Compound, System, Theory, Remark, Result
HCl-mediated Y–O bond scission in the Y2O3 model cluster YCl2(H2O)-OY(OH)2(H2O) in water, "3 further explicit waters, etchant at 1 mol/L, its parts already together, a path on which the metal first binds the new group", ωB97M-V/SMD//B3LYP-D4, "this method missed its lab check; includes the metal's uptake of water; the metal may hold too few waters; forms with a further bridge, which can be much lower, were left out", electronic energy of the reactant complex relative to the separated reactants -221.1 kJ/mol; electronic energy of the first transition state relative to the separated reactants (Y-Cl forms) -201.4 kJ/mol; electronic energy of the first intermediate relative to the separated reactants (with the bond whole and a new group other than water on the metal) -230.0 kJ/mol; electronic energy of the second transition state relative to the separated reactants (2 H transfers) -154.5 kJ/mol; electronic energy of the second intermediate relative to the separated reactants (with the bond whole and a new group other than water on the metal) -173.7 kJ/mol; electronic energy of the third transition state relative to the separated reactants (Y-O breaks) -159.0 kJ/mol
clean Cu(111), "reaction Hf(NMe2)4 → Hf(NMe2)3* + NMe2* (Hf(NMe2)4 = tetrakis(dimethylamido)hafnium) at a full inhibitor layer of pyrrole (bound by pyrrole → C4H4N* + ½ H2; 4.0 per nm²), 1.48 nm² cell, gas at 10 Pa", transition-state theory on r2SCAN+rVV10, "not checked against measurements; the inhibitors move aside, over an unknown barrier; the product can fall back, so it assumes a further step that takes 1 s; with estimated vibrations", "log10 of the net rate per site in s⁻¹, ignoring competing reactions (150 °C) -8.2; log10 of the net rate per site in s⁻¹, ignoring competing reactions (250 °C) -10.2; log10 of the net rate per site in s⁻¹, ignoring competing reactions (350 °C) -11.5"